Simulation summary

Compound; Space group; System; Functional; Remark; Result
amorphous Ga-Zn oxide (Ga:Zn = 2:1); -; "O atom (neighbours Ga at 1.82 Å (which has 4 O), Ga at 1.86 Å (4 O), Zn at 1.96 Å (4 O); 3.9 Å from the defect) at an O vacancy with one H 2.3 Å away (charge -1; as H on metal; the missing O was bonded to 2 Ga and 1 Zn; the metals nearest to the vacant site are Zn at 1.2 Å, Ga at 1.7 Å, Ga at 2.5 Å, Ga at 3.0 Å and Ga at 3.1 Å)"; HSE06 ΔSCF on r²SCAN geometries; "not checked against measurements; a learned potential made the glass; metals trap two of the electrons; without the cell's charged background, about 0.2 eV higher per unit of positive charge"; O 1s BE shift vs. mean O BE of the defect-free film -0.41 eV
Sn at the coincidence-site interface formed by Ru(0001) and WC-structure TaN(0001) with N termination; -; solute at its lowest-energy site, one per 1.01 nm², with TaN strained 2.2% and 2.2% to fit a 16:13 surface-cell match at 13.9° rotation; r2SCAN; an idealized interface, with no sites tried inside the TaN; "solute-to-nearest-N distance for the Sn solute 2.25 angstrom; solute-to-nearest-Ru distance for the Sn solute 2.67 angstrom; solute-to-nearest-Ta distance for the Sn solute 3.08 angstrom; Bader charge on the Sn solute atom 1.01 e; Voronoi cell volume of the Sn solute 13.7 Å^3"
a free-standing (112) film of 8 cation layers cut from tetragonal (P42/nmc) ZrO2; -; indexed on a 3.6 × 3.6 × 5.2 Å cell, with 1 × (O replaced by 2 F) on each face per 37 Å² cell; PBEsol on r²SCAN+rVV10 geometries; "not checked against measurements; the bare film is only metastable; it may have no barrier to the lower form; only metastable"; ΔE per O → 2 F exchange vs. the bare slab (HF in, H₂O out, negative if favorable) -2.899 eV
atomic fluorine occupying a subsurface interstice of silicon/titanium-terminated Ti₅Si₃(0001); -; least strongly bound atom of the F adlayer (10.4 nm⁻², 5 per cell), lowest-energy site at a depth of 2.15 to 4.3 Å, other adatoms remaining on the surface; rev-vdW-DF2; -; "Δz of F from the topmost clean-surface atoms (positive outward) -3.90 angstrom; shortest F–Ti distance 2.27 angstrom; minimum separation between this F and the remaining F adatoms 4.97 angstrom; net Bader charge of F -0.87 e"
monoclinic Ga₂O₃; -; nitrogen substitutional on oxygen neighboring a sulfur substitutional on oxygen, charge 0, spin 1/2, on the O site with 3 Ga at a mean 1.91 Å and the O site with 3 Ga at a mean 1.87 Å, about C1 symmetry, nucleus: S with 3 Ga at 2.19 to 2.28 Å, part of the defect, 3.21 Å from the atom with the most spin; r²SCAN on HSE06 geometries; "this charge is never the stable one; the sign means little, as η is near 1"; ³³S nuclear quadrupole coupling constant 7.43 MHz
wurtzite GaN; P63mc; F on N's site next to Mn on Ga's site, charge -1, spin 5/2, about C1 symmetry, nucleus: Ga with 4 N at 1.91 to 1.96 Å, 3.19 Å from the atom with the most spin; PBEsol on HSE06 geometries; -; "nuclear quadrupole coupling constant (NQCC) of gallium-69 -8.45 MHz; Voronoi spin population of the atom 0.012 electrons"
the reaction SiH3CH3* → CH3* + SiH3* on Si-terminated NiSi2(111) precovered with 5.2 CH3 per nm²; -; 1.15 nm² cell; rev-vdW-DF2; this method missed its lab check on clean surfaces' barriers; "reaction barrier measured from the adsorbed reactant 1.82 eV; reverse barrier referenced to the products adsorbed separately 2.20 eV; ETS − E(gas-phase reactant) 1.55 eV"
P42/nmc-phase Hf₀.₅Zr₀.₅O₂ with 6.25% Gd and 3.12% Ti cation substitution, compensated by vacancies on 1.56% of the O sites; -; fully relaxed Zr₁₅Hf₁₄Gd₂TiO₆₃ supercell, one special quasi-random structure; r²SCAN+rVV10; not checked against measurements; "K_VRH 201 GPa; shear modulus G (VRH) 66 GPa"
hexagonal Mo1 P1; No. 187; beryllium impurity atoms dissolved, rich limits from the elemental reference phases or the onset of spontaneous vacancy formation, neglecting secondary compound phases; RPBE on r²SCAN geometries; not checked against measurements; "equilibrium interstitial diffusion activation energy Q in the Mo-rich limit, measured from its lowest-energy site 2.97 eV; equilibrium interstitial diffusion activation energy Q in the P-rich limit, measured from its lowest-energy site 1.86 eV"
Mo(N(CH3)2)3 adsorbed on Si-terminated tetragonal MoSi2(112) precovered with 1.2 N(CH3)2 per nm²; -; supercell area of 1.65 nm²; rev-vdW-DF2; -; "closest Mo(ads)–Si(surf) contact 2.44 angstrom; shortest molybdenum-molybdenum bond from adsorbate to surface 3.19 angstrom; closest N(ads)–Si(surf) contact 1.82 angstrom; longest Mo–N bond in the adsorbed species 2.50 angstrom; longest C–N bond in the adsorbed species 1.47 angstrom"
zinc-blende InP; F-43m; S on P's site next to a vacancy of In, charge 0, spin 1, about Cs symmetry, nucleus: In with 4 P at 2.54 to 2.56 Å, 2.55 Å from the atom with the most spin, mean of 2 alike; PBEsol on HSE06 geometries; "the ground state is unsure; the isotropic part lacks core polarization"; "isotropic part of the ¹¹⁵In hyperfine interaction -40.0 MHz; axial component of the ¹¹⁵In hyperfine tensor, (A∥ − a_iso)/2 -0.92 MHz"
tetragonal Al3 Nb1; No. 139; TiAl3-type (D022) structure, pulled in tension along [100] under a constant hydrostatic pressure of 4 GPa, other stresses allowed to relax, with stress and strain zeroed at the pressurized state; r2SCAN; past the first instability in r2SCAN; "smallest niobium–aluminum separation at maximum stress between atoms that were neighbours at zero strain 2.76 angstrom; maximum Nb–Al bond length at peak stress (bonds as defined in the unstrained crystal) 3.06 angstrom; shortest Al–Al bond length at peak stress among bonds present in the unstrained crystal 2.79 angstrom; longest Al–Al bond length at peak stress (bonds as defined in the unstrained crystal) 3.03 angstrom"
bare NiSi(010), in the setting Pnma, whose b is the shortest axis; -; Ta atom (bonded to 5 F, and to Ni of the surface) of intact adsorbed TaF5, coverage 0.89 per nm²; RPBE ΔSCF on r²SCAN+rVV10 geometries; "its lab check passed, but had no case like this; the thin slab distorts; the surface is metastable, as it has a lower form; partly dissociated, with a bond stretched by over 18%; its calibration, in a metal, may not carry over; at best metastable, as a reacted form is lower; less sure for a transition metal in a compound"; Ta 4f7/2 BE (vs. EF, one-point calibration to experiment) 26.03 eV
gas-phase addition Mo((CH3)3CN)2(N(CH3)2)2 + HCl → Mo((CH3)3CNH)((CH3)3CN)(N(CH3)2)2Cl; -; -; transition-state theory with Eckart tunneling on ωB97M-V//ωB97X-D3(BJ); "not checked against measurements; overstated, as the saddle lies below the reactants; may be far slower at low pressure"; "high-pressure-limit log₁₀(reaction efficiency per collision) at 100 °C -1.1; high-pressure-limit log₁₀(reaction efficiency per collision) at 200 °C -1.9; high-pressure-limit log₁₀(reaction efficiency per collision) at 300 °C -2.4; high-pressure-limit log₁₀(reaction efficiency per collision) at 400 °C -2.7"
solid Gd(bipy)(S2CNEt2)3; -; crystal of discrete molecules packed in P21/c, 4 f.u. in the primitive cell; r²SCAN+rVV10//rev-vdW-DF2; the same calculation in rev-vdW-DF2 missed its lab check on differences between like compounds; "vibrationless sublimation energy Δ_subE at 0 K 274.9 kJ/mol; sublimation enthalpy at 298 K, estimated as the static lattice energy magnitude minus 2RT 270.0 kJ/mol"
aqueous Sn(OH)F₂-OSn(OH)₃ + HF reaction (Sn–O cleavage, SnO₂ cluster model); -; 3 additional explicit waters, etchant concentration 1 mol/L, via initial coordination of the entering group to the metal; LC-ωPBE-D3(BJ)/SMD//B3LYP-D4; "this method missed its lab check; the metal has fewer neighbors than in many solids, so may react far more easily than its film; the metal may hold too few waters; ωB97M-V's barriers on metals are below measured ones; forms with a further bridge, which can be much lower, were left out"; "ΔG‡ at 25 °C (maximum rise in G from the reactants or any prior minimum) 65.4 kJ/mol; log10 of the Eyring rate constant per bond (s⁻¹) at 25 °C and 1 M etchant 1.3"